r2SCAN+rVV10 run on AlNbO4(20-1)/Na2O(110) finished: work of separation = 1.55 J/m², shortest distance across = 1.81 Å, interface dipole = -0.773 eV
r2SCAN meta-GGA run on Hf3Ca/a-Al2O3 interface (remark: a learned potential made the glass; this method failed a lab check: effective work function on HfO₂) finished: effective work function = 3.31 eV